crystal  space group  functional  result
tetragonal ScSi2Zr2  P4/mbm  r2SCAN, from the Fermi surface  average plasma frequency ωp 2.51 eV
monoclinic RbS5Ta  P21/c  r2SCANh  theoretical min. direct gap 2.52 eV; theoretical band gap including spin-orbit coupling 2.42 eV; volumetric mass density 4.02 g/cm^3; formation energy ΔEcp relative to the most competing phases -9 meV atom⁻¹
cubic Fe12Mn17 (211) surface  I-43m  r2SCAN  specific surface energy 1.92 J/m^2
Cu2In2SiS6  Cc  DD-r2SCANH with spin-orbit coupling  excess of the smallest direct bandgap over the fundamental bandgap at the DD-r2SCANH level 0.00 eV
orthorhombic B2CoMn2  Cmmm  r2SCAN  mean atomic volume 9.2 Å³/atom
tetragonal La4Mn3RuSi4  P-4m2  Meep, on r2SCAN+rVV10  photomask dense-line image contrast 94.3 %; mask's best-focus shift between two pitches 8.5 nm
tetragonal Na3O4Pa (101) surface  I4/mmm  r2SCAN  specific surface energy 0.85 J/m^2
monoclinic Al2O7Si2  C2/c  DD-r2SCANH  excess of the smallest direct bandgap over the fundamental bandgap at the DD-r2SCANH level 0.00 eV